{"compound": "the gas-phase dissociative ionization e⁻ + AlCl3(PH3) → AlCl3 + PH3⁺ + 2 e⁻", "method": "CCSD(T)//ωB97X-D3(BJ)", "remark": "not checked against measurements", "0 K thermochemical threshold energy [eV]": 10.57}
{"compound": "gas-phase electron-impact dissociative ionization e + SbH2(NCO) → SbH(NCO)⁺ + H + 2e", "method": "B2GP-PLYP-D3(BJ)//ωB97X-D3(BJ)", "remark": "not checked against measurements", "0 K thermochemical threshold energy [eV]": 10.84}
{"compound": "the gas-phase dissociative ionization e⁻ + GaBr3(SMe2) → GaBr3⁺ + Me2S + 2 e⁻", "method": "B2GP-PLYP-D3(BJ)//ωB97X-D3(BJ)", "remark": "not checked against measurements", "0 K thermochemical threshold energy [eV]": 11.54}
{"compound": "gas-phase dissociative ionization e⁻ + GeMeBr3 → GeMeBr2⁺ + Br + 2 e⁻", "method": "ωB97M-V//ωB97X-D3(BJ)", "remark": "not checked against measurements", "0 K thermochemical threshold energy [eV]": 10.74}
{"compound": "gas-phase dissociative electron attachment e⁻ + SnEtCl → SnCl + C2H5⁻", "method": "CCSD(T)//ωB97X-D3(BJ)", "remark": "not checked against measurements", "0 K thermochemical threshold energy [eV]": 2.42}
{"compound": "gas-phase DI process e⁻ + AsH(SiH3) → 2e⁻ + AsH⁺ + SiH3", "method": "B2GP-PLYP-D3(BJ)//ωB97X-D3(BJ)", "remark": "not checked against measurements", "0 K thermochemical threshold energy [eV]": 12.05}
{"compound": "gas-phase ion-pair formation e⁻ + ZnH(OtBu) → Zn(OtBu)⁺ + H⁻ + e⁻", "method": "r2SCAN-D4//ωB97X-D3(BJ)", "remark": "not checked against measurements", "0 K thermochemical threshold energy [eV]": 10.71}
{"compound": "PF3⁻ + W(CO)4 fragmentation channel in DEA to gaseous W(CO)4(PF3)", "method": "ωB97M-V//ωB97X-D3(BJ)", "remark": "not checked against measurements", "0 K thermochemical threshold energy [eV]": 2.13}